Simulation summary

Task: estimate the r2SCAN + Boltzmann transport with a constant mean free path result for ordered ZrSb0.5P0.5 [P63/mmc, #194] (r2SCAN structure) (remark: not checked against measurements).
Answer: transverse orbital magnetoresistance Δρ/ρ (averaged over three axes, with field times mean free path at 100 T nm) 4.4 %, transverse orbital magnetoresistance Δρ/ρ (averaged over three axes, with field times mean free path at 1000 T nm) 110 %, longitudinal orbital magnetoresistance Δρ/ρ (averaged over three axes, with field times mean free path at 100 T nm) 2.6 % and longitudinal orbital magnetoresistance Δρ/ρ (averaged over three axes, with field times mean free path at 1000 T nm) 33 %

Q: What does r2SCAN + Boltzmann transport with a constant mean free path give for Sr3Al2Si2 [Immm, #71] (r2SCAN structure, axes a < b < c) (remark: not checked against measurements)?
A: The transverse orbital magnetoresistance Δρ/ρ (averaged over three axes, with field times mean free path at 100 T nm) is 0.55 %, the transverse orbital magnetoresistance Δρ/ρ (averaged over three axes, with field times mean free path at 1000 T nm) is 29 %, the longitudinal orbital magnetoresistance Δρ/ρ (averaged over three axes, with field times mean free path at 100 T nm) is 0.18 % and the longitudinal orbital magnetoresistance Δρ/ρ (averaged over three axes, with field times mean free path at 1000 T nm) is 7.4 %.

Q: What does r2SCAN + Boltzmann transport with a constant mean free path give for NiTe [R-3m, #166] (r2SCAN structure) (remark: not checked against measurements; without dispersion, so weakly bound layers or chains may lie too far apart)?
A: The transverse orbital magnetoresistance Δρ/ρ (averaged over three axes, with field times mean free path at 100 T nm) is 0.57 %, the transverse orbital magnetoresistance Δρ/ρ (averaged over three axes, with field times mean free path at 1000 T nm) is 20 %, the longitudinal orbital magnetoresistance Δρ/ρ (averaged over three axes, with field times mean free path at 100 T nm) is 0.23 % and the longitudinal orbital magnetoresistance Δρ/ρ (averaged over three axes, with field times mean free path at 1000 T nm) is 8.2 %.

Task: estimate the r2SCAN + SOC + Boltzmann transport with a constant mean free path result for Pd3Tl2Se2 [R-3m, #166] (r2SCAN structure) (remark: not checked against measurements).
Answer: transverse orbital magnetoresistance Δρ/ρ (averaged over three axes, with field times mean free path at 100 T nm) 2.4 %, transverse orbital magnetoresistance Δρ/ρ (averaged over three axes, with field times mean free path at 1000 T nm) 76 %, longitudinal orbital magnetoresistance Δρ/ρ (averaged over three axes, with field times mean free path at 100 T nm) 1.1 % and longitudinal orbital magnetoresistance Δρ/ρ (averaged over three axes, with field times mean free path at 1000 T nm) 27 %

Task: estimate the PBEsol + Boltzmann transport with a constant mean free path result for ZrCuGa [P63/mmc, #194] (r2SCAN structure) (remark: not checked against measurements; the lattice has imaginary phonons at 295 K in one or more functionals).
Answer: transverse orbital magnetoresistance Δρ/ρ (averaged over three axes, with field times mean free path at 100 T nm) 1.8 %, transverse orbital magnetoresistance Δρ/ρ (averaged over three axes, with field times mean free path at 1000 T nm) 35 %, longitudinal orbital magnetoresistance Δρ/ρ (averaged over three axes, with field times mean free path at 100 T nm) 1.1 % and longitudinal orbital magnetoresistance Δρ/ρ (averaged over three axes, with field times mean free path at 1000 T nm) 18 %

Q: What does PBEsol + Boltzmann transport with a constant mean free path give for D019 Mg3Sn (r2SCAN structure) (remark: not checked against measurements)?
A: The transverse orbital magnetoresistance Δρ/ρ (averaged over three axes, with field times mean free path at 100 T nm) is 3.3 %, the transverse orbital magnetoresistance Δρ/ρ (averaged over three axes, with field times mean free path at 1000 T nm) is 81 %, the longitudinal orbital magnetoresistance Δρ/ρ (averaged over three axes, with field times mean free path at 100 T nm) is 1.5 % and the longitudinal orbital magnetoresistance Δρ/ρ (averaged over three axes, with field times mean free path at 1000 T nm) is 25 %.

Q: What does LAK + Boltzmann transport with a constant mean free path give for Ta2CrB2 [P4/mbm, #127] (r2SCAN structure) (remark: not checked against measurements)?
A: The transverse orbital magnetoresistance Δρ/ρ (averaged over three axes, with field times mean free path at 100 T nm) is 2.4 %, the transverse orbital magnetoresistance Δρ/ρ (averaged over three axes, with field times mean free path at 1000 T nm) is 74 %, the longitudinal orbital magnetoresistance Δρ/ρ (averaged over three axes, with field times mean free path at 100 T nm) is 1.1 % and the longitudinal orbital magnetoresistance Δρ/ρ (averaged over three axes, with field times mean free path at 1000 T nm) is 16 %.

Task: estimate the r2SCAN + SOC + Boltzmann transport with a constant mean free path result for TiSnSb [Fddd, #70] (r2SCAN structure, axes a < b < c) (remark: not checked against measurements).
Answer: transverse orbital magnetoresistance Δρ/ρ (averaged over three axes, with field times mean free path at 100 T nm) 1.8 %, transverse orbital magnetoresistance Δρ/ρ (averaged over three axes, with field times mean free path at 1000 T nm) 48 %, longitudinal orbital magnetoresistance Δρ/ρ (averaged over three axes, with field times mean free path at 100 T nm) 0.75 % and longitudinal orbital magnetoresistance Δρ/ρ (averaged over three axes, with field times mean free path at 1000 T nm) 17 %

Q: What does r2SCAN + SOC + Boltzmann transport with a constant mean free path give for LaAl4 [I4/mmm, #139] (r2SCAN structure) (remark: not checked against measurements)?
A: The transverse orbital magnetoresistance Δρ/ρ (averaged over three axes, with field times mean free path at 100 T nm) is 1.6 %, the transverse orbital magnetoresistance Δρ/ρ (averaged over three axes, with field times mean free path at 1000 T nm) is 36 %, the longitudinal orbital magnetoresistance Δρ/ρ (averaged over three axes, with field times mean free path at 100 T nm) is 0.65 % and the longitudinal orbital magnetoresistance Δρ/ρ (averaged over three axes, with field times mean free path at 1000 T nm) is 14 %.

Task: estimate the r2SCAN + Boltzmann transport with a constant mean free path result for LaSn2 [Cmmm] (r2SCAN structure, axes a < c < b) (remark: not checked against measurements).
Answer: transverse orbital magnetoresistance Δρ/ρ (averaged over three axes, with field times mean free path at 100 T nm) 2.8 %, transverse orbital magnetoresistance Δρ/ρ (averaged over three axes, with field times mean free path at 1000 T nm) 54 %, longitudinal orbital magnetoresistance Δρ/ρ (averaged over three axes, with field times mean free path at 100 T nm) 1.3 % and longitudinal orbital magnetoresistance Δρ/ρ (averaged over three axes, with field times mean free path at 1000 T nm) 17 %

Task: estimate the r2SCAN + Boltzmann transport with a constant mean free path result for h-ZrRuAs (r2SCAN structure) (remark: not checked against measurements).
Answer: transverse orbital magnetoresistance Δρ/ρ (averaged over three axes, with field times mean free path at 100 T nm) 2.7 %, transverse orbital magnetoresistance Δρ/ρ (averaged over three axes, with field times mean free path at 1000 T nm) 59 %, longitudinal orbital magnetoresistance Δρ/ρ (averaged over three axes, with field times mean free path at 100 T nm) 1.4 % and longitudinal orbital magnetoresistance Δρ/ρ (averaged over three axes, with field times mean free path at 1000 T nm) 29 %

Task: estimate the PBEsol + Boltzmann transport with a constant mean free path result for YVB4 [Pbam, #55] (r2SCAN structure, axes c < a < b) (remark: not checked against measurements).
Answer: transverse orbital magnetoresistance Δρ/ρ (averaged over three axes, with field times mean free path at 100 T nm) 3.4 %, transverse orbital magnetoresistance Δρ/ρ (averaged over three axes, with field times mean free path at 1000 T nm) 100 %, longitudinal orbital magnetoresistance Δρ/ρ (averaged over three axes, with field times mean free path at 100 T nm) 1.6 % and longitudinal orbital magnetoresistance Δρ/ρ (averaged over three axes, with field times mean free path at 1000 T nm) 25 %